Simulation summary

Q: What does SOGGA give for HfAlGe (space group Cmcm) (+0.75% (001) biaxial strain)?
A: The density of states within about 0.2 eV of the Fermi level is 0.423 states/eV per atom, the energy relative to the unstrained cell is 0.766 meV/atom and the mean in-plane stress, positive in tension is 1.151 GPa.

Task: estimate the optPBE-vdW result for Pb2ScBiO6 (space group R-3) (under uniaxial strain of +1.5% in the [0001] direction, other dimensions fixed).
Answer: hole mass (harmonic mean over directions) 1.688 m_e

Q: What does mBEEF give for TaSn (space group F-43m)?
A: The formation energy is 1.71 eV per atom.

Task: estimate the SevenNet-l3i5 (machine-learned potential) result for Fe8Co4PbGe3 (space group P-43m) (remark: without LO-TO splitting).
Answer: highest zone-center phonon frequency 264 cm⁻¹

Task: estimate the BEEF-vdW result for NaZnP (space group P-6m2).
Answer: bulk modulus 42 GPa

Task: estimate the HSE06 hybrid DFT result for Pt5Zn3 (space group Cmmm).
Answer: density of states within about 0.2 eV of the Fermi level 0.365 states/eV per atom

Q: What does DFT (PBEsol) give for ordered Ga0.375Al0.625P0.875As0.125 (space group R3m)?
A: The calculated smallest direct gap is 1.629 eV.

Q: What does DFT (PBEsol) give for Ti2FeIr2PdAl2 (space group P-4m2)?
A: The lattice constant a is 4.154 Å, the lattice constant c is 6.355 Å, the density is 10.54 g/cm³ and the mean distance to the nearest neighbour is 2.588 Å.

Q: What does DFT (PBEsol) give for Sn3PbO8 (space group Pm) (+2% (001) biaxial strain) (remark: doubtful: two programs disagree under PBEsol)?
A: The median energy of the optical transitions is 6.177 eV.

Task: estimate the SevenNet-0 (machine-learned potential) result for TaAu3 (space group Pmmn) (at the lattice parameters of ZrAu3).
Answer: shear modulus (Hill average) 5.58 GPa, Young's modulus (Hill average) 16.49 GPa, Poisson's ratio (Hill average) 0.477, longitudinal speed of sound in a polycrystal 2.721 km/s, transverse speed of sound in a polycrystal 0.573 km/s and elastic Debye temperature 73.28 K

Q: What does r2SCAN meta-GGA give for ordered HfMo0.5W0.5O5 (space group Pm) (+0.5% (001) biaxial strain)?
A: The lattice constant a is 6.465 Å, the lattice constant b is 3.782 Å, the lattice constant c is 7.404 Å, the density is 7.309 g/cm³, the mean distance to the nearest neighbour is 1.884 Å and the shortest distance from O to its first shell of neighbours is 1.706 Å.

Q: What does r2SCAN meta-GGA give for MgV2O5 (space group Cmcm) (remark: doubtful)?
A: The hole mass (harmonic mean over directions) is 5.483 m_e.

Q: What does M06-HF give for KAg2AsCl6 (space group R-3)?
A: The calculated smallest direct gap is 8.746 eV.

Q: What does PET-OMat-S (machine-learned potential) give for Ti6RuTeSe (space group P-62m)?
A: The formation energy is -0.52 eV per atom.

Q: What does PBEsol+DMFT give for Cs2MoBr5I (space group I4mm) (-2.25% biaxial strain in the (001) plane, other dimensions held)?
A: The largest lasting moment of a d shell in the paramagnet is 1.885 μB, the largest instantaneous moment of a d shell is 2.349 μB and the mass enhancement of the quasiparticles is 3.080.

Q: What does r2SCAN meta-GGA give for Ti7Cu (space group I4/mmm)?
A: The formation energy is 0.04 eV per atom.

Q: What does SevenNet-0 (machine-learned potential) give for Hf4C2AsSe (space group P-6m2) ((0001) biaxial strain, ε∥ = -2.25%, ε⊥ = 0)?
A: The energy relative to the unstrained cell is 18.22 meV/atom and the mean in-plane stress, positive in tension is -8.661 GPa.

Task: estimate the HSEsol result for Ir3CuAl4 (space group I4/mmm) (I4/mmm-ordered, unlike-pair fraction 42%).
Answer: density of states within about 0.4 eV of the Fermi level 0.189 states/eV per atom

Task: estimate the DFT (PBEsol) result for Fe5CoPd4 (space group Cmmm).
Answer: density of states within about 0.2 eV of the Fermi level 0.771 states/eV per atom, spin polarisation near the Fermi level -61.05 % and largest spin moment on one atom 2.883 μB

Task: estimate the DFT (PBEsol) result for Cs2Li2ZrSe4 (space group C222).
Answer: transverse speed of sound in a polycrystal 1.625 km/s and elastic Debye temperature 170.9 K

Task: estimate the r2SCAN meta-GGA result for YTi2S4I (space group P4/mmm) (-1% (001) biaxial strain).
Answer: density of states within about 0.2 eV of the Fermi level 0.597 states/eV per atom, energy relative to the unstrained cell 3.498 meV/atom and mean in-plane stress, positive in tension -2.087 GPa

Q: What does r2SCAN meta-GGA give for Cd6Se5S (space group P-62m)?
A: The density is 6.655 g/cm³, the mean distance to the nearest neighbour is 2.801 Å, the lattice constant a is 6.917 Å, the lattice constant c is 6.631 Å and the mean distance from the Cd site to its 6 nearest neighbours is 2.841 Å.

Q: What does TASK give for Cd2Hg2Se3Te (space group P3m1)?
A: The onset of strong absorption (10 per μm) is 2.232 eV, the reflectance at 589 nm is 22.07 %, the refractive index at 589 nm is 2.703, the extinction coefficient at 589 nm is 0.403, the refractive index at 193 nm is 2.022 and the extinction coefficient at 193 nm is 0.977.

Q: What does r2SCAN meta-GGA give for PbTa7O9 (space group P4/mmm)?
A: The density of states within about 0.4 eV of the Fermi level is 0.208 states/eV per atom, the shear modulus (Hill average) is 129.5 GPa, the Young's modulus (Hill average) is 328.5 GPa, the elastic constant C11 is 537.6 GPa, the elastic constant C12 is 112.2 GPa and the elastic constant C13 is 116.5 GPa.